First-principles data

Q: What does ωB97M-V/SMD//B3LYP-D4 give for the hydrolytic splitting of the silicon–oxygen bond of Si(CH3)3-OCH2CH3 with water as solvent (3 additional explicit water molecules, pure water, direct pathway without an adduct) (remark: this method missed its lab check)?
A: The activation free energy at 25 °C (largest rise from the reactants or any earlier minimum) is 144.8 kJ/mol and the log10 of the Eyring rate constant per bond (s⁻¹) in pure water at 25 °C is -12.6.

Task: estimate the HSE06 result for a missing zinc atom adjacent to oxygen-site fluorine in wurtzite zinc oxide [P63mc, no. 186] (charge 0, spin 1/2, about C1 symmetry, nucleus: Zn with 4 O at 1.93 to 2.01 Å, 2.01 Å from the atom with the most spin).
Answer: zinc-67 nuclear quadrupole coupling constant (NQCC) 16.5 MHz, electric field gradient asymmetry parameter 0.10, Voronoi spin population of the atom 0.008 electrons, Ns↑ − Ns↓ in the atom's PAW sphere -0.005 electrons, integrated p spin density inside the atomic PAW sphere -0.006 electrons and Nd↑ − Nd↓ in the atom's PAW sphere 0.019 electrons

Q: What does HSE06 give for interstitial Zn in rutile GeO2 [P42/mnm]?
A: The minimum Zn–O interatomic distance in charge state +2 is 1.85 Å.

Q: What does PBEsol + transition-state theory with r2SCAN vibrations give for vanadium-on-aluminum-site plus aluminum monovacancy pair in vanadium trialuminide [I4/mmm, no. 139] (D0₂₂ phase) (remark: the same calculation in r2SCAN missed its lab check on diffusion in compounds; uses lower magnetic states in which it wasn't relaxed)?
A: The log10 of the defect diffusivity in the basal plane in cm²/s at 300 °C is -11.8.

Q: What does optB88-vdW//r2SCAN+rVV10 give for MoCl5 adsorbed on bare Ta(110) (1.23 nm² cell) (remark: not checked against measurements; a lower, reacted state exists)?
A: The non-dissociative adsorption energy (negative if bound) is -7.56 eV.

Task: estimate the r2SCAN result for polar orthorhombic (Pca21) ZrO2 with La on 6.25% of the cation sites and compensating vacancies on 1.56% of the O sites ((111) film at +1% biaxial strain, one quasi-random Zr30La2O63 cell, single domain, axis 1 the long one and 3 along the polarization as counted from fluorite) (remark: not checked against measurements).
Answer: effective thin-film piezoelectric coefficient d33,f (substrate-clamped, along the surface normal) -2.64 pm/V

Q: What does RPBE//rev-vdW-DF2 give for CH3CCHCCH on the Al/Ir-terminated (110) surface of IrAl (remark: the same calculation in rev-vdW-DF2 missed its lab check)?
A: The energy of formation from CH4(g) and H2(g) is 6.65 eV.

Q: What does r2SCAN give for Hf segregant at the N-terminated Cu(111)/TiN(111) coincidence interface (solute on the most open Cu site, one per 0.66 nm², 4:3 cell match, 30° rotation, TiN strain -2.4% and -2.4%) (remark: not checked against measurements; an idealized interface, with no sites tried inside the TiN; the two sides sheared, so it depends on the coverage)?
A: The segregation energy relative to a substitutional site in bulk Cu (negative = favorable segregation) is 0.02 eV.

Task: estimate the rev-vdW-DF2//r2SCAN+rVV10 result for tetrakis(dimethylamido)hafnium adsorbed on a full inhibitor layer of CF3COOH (bound by CF3COOH → C2O2F3* + ½ H2; 6.1 per nm²) on bare Cu(111) slab (surface cell area 1.48 nm²) (remark: not checked against measurements; the adsorbed precursor is ionized, so this holds only at about one per cell).
Answer: non-dissociative adsorption energy (negative if bound) -0.95 eV

Task: estimate the r2SCAN+rVV10 result for the reaction Si-O + H2O → Si-OH + H-O of one molecule with one Si-O bond in a-Si2N2O (transition state of the attack on Si with 3 O and 1 N neighbours, at one 1.63 Å bond chosen for a low-lying TS, the departing O joined to 2 Si at 122° to the bond) (remark: a learned potential made the glass; the attacked bond doesn't fully break).
Answer: atoms-in-molecules (AIM) charge on the Si undergoing attack 3.21 e, leaving O Bader charge -1.56 e, Bader charge on the O atom of the molecule -1.40 e and Bader charge of the transferred hydrogen 0.65 e

Q: What does DD-PBE0 give for interstitial N2 in amorphous In-Zn-O (In:Zn = 2:1) (at a void-edge site hosting molecular N2 at q = 0, one N coordinated to In at 2.61 Å, the other not metal-coordinated, EF = EC, N2 gas reference) (remark: a learned potential made the glass; not checked against measurements; without dispersion; one site in one model)?
A: The E_f (q = 0) is 1.64 eV.

Task: estimate the HSE06 result for strontium-site chromium in cubic perovskite STO (remark: a further charge may be stable; this method missed its lab check).
Answer: highest stable charge state 3 e and lowest thermodynamically stable charge state 0.00 e